Simulation summary

1. RbY2TlSe4 (P-6m2): PBEsol formation energy per atom -1.56 eV per atom